Simulation summary

Q: What does HSE06-D3(BJ)//r2SCAN+rVV10 give for a neutral Se atom on Ge's site in Cl-covered Ge(001)-2×1 (1.28 nm² cell) (remark: r2SCAN+rVV10 missed its lab check)?
A: The ΔE(9→2), negative when favorable is -0.47 eV, the third-layer segregation energy between the dimer rows, referenced to the ninth layer, negative if favourable is -0.23 eV, the ΔE_seg (L9 → L4, trough site between dimer rows), <0 favourable is -0.11 eV, the segregation energy to the 4th atomic layer from the 9th, under a dimer row (negative = energetically favored) is -0.02 eV, the ΔE(9→6), negative when favorable is -0.01 eV and the surface segregation energy from atomic layer 9 to atomic layer 1 (top layer = 1), with the site's Cl displaced to the gas as ½ Cl2, negative if favourable is 0.11 eV.